Computed values

Crystal  Space group  Case  Functional  Substitution energy [eV]
NiCoSi4  R-3m, no. 166  substitutional Mn impurity at the Co site, substitution level 1/4  PBEsol  1.15
ordered Ga0.2Al0.8N  R3m, no. 160  substitutional In impurity at the Ga site, substitution level 1/4  PBEsol  1.90